- monoclinic Sr6LiMgIn4 (C2/m, no. 12): r²SCAN mean distance from Mg to its 14 nearest neighbours 3.783 Å, mean distance from Li to its 14 nearest neighbours 3.784 Å